DFT results

1. Ga3AlPSb3 (No. 160): PBEsol formation energy -0.14 eV per atom
2. Sr2NiGe (No. 160): SevenNet-0 (machine-learned potential) (remark: without LO-TO splitting) highest zone-center phonon 170 cm⁻¹
3. WReTeSe3 (No. 31): HISS calculated band gap 0.00 eV
4. LuNbO4 (No. 216): PBEsol Poisson's ratio (Hill average) 0.428, longitudinal speed of sound in a polycrystal 5.331 km/s, transverse speed of sound in a polycrystal 1.895 km/s, elastic Debye temperature 204.7 K
5. CaLaNi2Si4 (No. 38), at 4 GPa: r2SCAN lowest optical phonon at the zone centre (negative if imaginary) 120.6 cm⁻¹
6. FrCs2I3F6 (No. 12): r2SCAN (remark: without LO-TO splitting) highest zone-center phonon 449 cm⁻¹
7. TiRu2 (No. 227), on the lattice of TiCo2: TPSS density of states within about 0.2 eV of the Fermi level 0.960 states/eV per atom
8. PtPdCu2 (No. 225): EAM (force field) elastic constant C11 129.4 GPa, elastic constant C12 155.2 GPa, elastic constant C44 83.07 GPa